1. amorphous-phase InGaZnO4, Ga atom (bonded to 4 O; 3.55 Å from the defect) at an O vacancy holding two H (charge 0; as two H on metals; the missing O was bonded to 1 In and 2 Ga; nearest metals Ga at 2.0 Å, Ga at 2.0 Å, In at 2.4 Å, Zn at 2.9 Å and Zn at 3.0 Å): LAK on r²SCAN geometries (remark: such values missed their lab check; a learned potential made the glass) ⁷¹Ga NMR quadrupolar coupling parameter C_Q -5.5 MHz